rhombohedral Sc4Ag2ZnAl [R-3m, No. 166]; r2SCAN; shear modulus: 35.4 GPa; Young's modulus (Y): 93.2 GPa; Poisson's ratio: 0.32; mass density: 5.17 g/cm3; bulk modulus B: 85.3 GPa; universal anisotropy index (5G_V/GR + KV/KR − 6): 2.5
orthorhombic Mg2Cu [Fddd, No. 70]; r2SCAN; optical dielectric constant (real part, 633 nm): -29; imaginary relative permittivity (2nk) at 633 nm: 12
tetragonal ScCo2SiB [I4mm, No. 107]; r2SCAN; spectral width of the hyperbolic regime: 0.00 eV; average interband ε₂ between 800 and 2500 nm: 25
tetragonal Ni12ZnSn3 [P4/mmm, No. 123]; r2SCAN; spontaneous magnetization: 0.13 T; spin polarization P at the Fermi energy: -63 %
hexagonal Zr4AuAlN2 [P-6m2, No. 187]; r2SCAN; shear modulus: 84.9 GPa; Young's modulus (Y): 216 GPa; Poisson's ratio: 0.27; mass density: 7.78 g/cm3; bulk modulus B: 160 GPa; universal anisotropy index (5G_V/GR + KV/KR − 6): 0.02
monoclinic C20H17N3 [P2_1, No. 4]; r2SCAN+rVV10 shifted to the HSE06 gap; calculated excess of the optical onset over the energy gap: 0.01 eV; direct-transition absorption onset at α = 10 × 10⁴ cm⁻¹: 2.31 eV; α at 589 nm (direct transitions only): 0.00 per μm; η_max of an ideal 0.5 μm thick solar cell (direct transitions only): 15.2 %
triclinic C26H18Cl2N2Pd [P-1, No. 2]; r2SCAN+rVV10; mean atomic volume: 10.9 Å3/atom
Ba4SrLa3Te8 [R-3m]; r2SCAN+rVV10; small-sphere absorption in water over the 400–700 nm range: 3.1 μm²/μm³; small-sphere absorption in water over the 700–1350 nm range: 20 μm²/μm³
orthorhombic Sc2PdSi [Amm2, No. 38]; r2SCAN; ħω_p (intraband, unscreened): 3.41 eV; minimum unscreened plasma energy over polarizations: 1.82 eV; lowest bulk plasmon energy: 14.19 eV; opaque-surface solar absorptance α_sol: 45 %; visible light transmittance of a 10 nm film: 27 %; spectral width of the hyperbolic regime: 0.27 eV
monoclinic K3MnPu2S6 [C2/m, No. 12]; r2SCAN+rVV10; ⟨q_Bader⟩(K): 0.80 e; ⟨q_Bader⟩(Mn): 1.31 e; ⟨q_Bader⟩(Pu): 1.91 e; ⟨q_Bader⟩(S): -1.25 e
monoclinic VRh2Ir8 [C2/m, No. 12]; r2SCAN; small-sphere absorption in water over the 400–700 nm range: 6.8 μm²/μm³; small-sphere absorption in water over the 700–1350 nm range: 1.8 μm²/μm³
tetragonal ScHf2Zn [I4/mmm, No. 139]; r2SCAN; CIE 1976 lightness: 77; redness (a*): -2; b* value: 5; chroma C*: 5
rhombohedral RbAmO2 [R-3m, No. 166]; r2SCAN; spontaneous magnetization: 0.95 T
tetragonal Ba2MgZn3Sn4 [P-4m2, No. 115]; r2SCAN; electric field gradient Vzz at Ba: 4.16 ×10²¹ V/m²; asymmetry parameter of the electric field gradient at Ba: 0.28; magnitude of e²qQ/h at the Ba site: 23.7 MHz; position of the highest-frequency peak in the barium NQR spectrum: 12.0 MHz; electric field gradient Vzz at Mg: -0.86 ×10²¹ V/m²; asymmetry parameter of the electric field gradient at Mg: 0.00
tetragonal Hf3NbZn2 [P4/mmm, No. 123]; r2SCAN; CIE 1976 lightness: 76; redness (a*): 1; b* value: -1; chroma C*: 1
cubic La3As5O12 [I-43m, No. 217]; r2SCAN; calculated derivative of the smallest direct gap with respect to ln V: -1.64 eV; bulk modulus B: 61.9 GPa
rhombohedral NaIn(CO3)2 [R-3, No. 148]; r2SCAN; splitting of the top two valence bands: 0.00 eV
Ac2CuP2O [C2/m]; r2SCAN; Bader volume averaged over Ac sites: 23.6 Å3; Bader volume averaged over Cu sites: 16.8 Å3; Bader volume averaged over P sites: 26.9 Å3; Bader volume averaged over O sites: 14.8 Å3
orthorhombic Hf4PtCu [Cmmm, No. 65]; r2SCAN; second-order elastic constant C44: 74.0 GPa; second-order elastic constant C55: 74.3 GPa; second-order elastic constant C66: 74.5 GPa
hexagonal BaLa2Cu6 [P6/mmm, No. 191]; r2SCAN; CIE 1976 lightness: 76; redness (a*): 12; b* value: 2; chroma C*: 12
hexagonal Ti4SnGeN2 [P-6m2, No. 187]; r2SCAN; electric field gradient Vzz at Sn: -26.1 ×10²¹ V/m²; asymmetry parameter of the electric field gradient at Sn: 0.00; electric field gradient Vzz at Ge: -19.3 ×10²¹ V/m²; asymmetry parameter of the electric field gradient at Ge: 0.00; magnitude of e²qQ/h at the Ge site: 91.7 MHz; position of the highest-frequency peak in the germanium NQR spectrum: 15.3 MHz
trigonal Cs3SnGe2Cl9 [P-3m1, No. 164]; r2SCAN+rVV10 shifted to the HSE06 gap; n∞: 2.32; ion-clamped dielectric constant: 5.40; RI at 589 nm: 2.53; long-wavelength birefringence: 0.001; optical birefringence at 589 nm: 0.001; direct-transition absorption onset at α = 1 × 10⁴ cm⁻¹: 1.25 eV
trigonal CsYMgI6 [P312, No. 149]; r2SCAN+rVV10; magnitude of e²qQ/h at the I site: 278 MHz; position of the highest-frequency peak in the iodine NQR spectrum: 82.3 MHz
orthorhombic CaCuGa2 [Cmcm, No. 63]; r2SCAN; E_f: -0.43 eV atom⁻¹